Simulation summary

Compound  Space group  System  Functional  Cu-Al bond length (most elongated bond of this type) under a shear strain of 0% [angstrom]  Cu-Al bond length (most elongated bond of this type) under a shear strain of 1.4% [angstrom]  Cu-Al bond length (most elongated bond of this type) under a shear strain of 3.5% [angstrom]  Cu-Al bond length (most elongated bond of this type) under a shear strain of 5.2% [angstrom]  Cu-Al bond length (most elongated bond of this type) under a shear strain of 6.1% [angstrom]  Cu-Al bond length (most elongated bond of this type) under a shear strain of 7% [angstrom]
Al$_2$Cu  I4/mcm, tetragonal  C16-type, sheared along [11-1] on the (011) plane, remaining stresses relaxed to zero  r²SCAN  2.551  2.564  2.587  2.612  2.625  2.639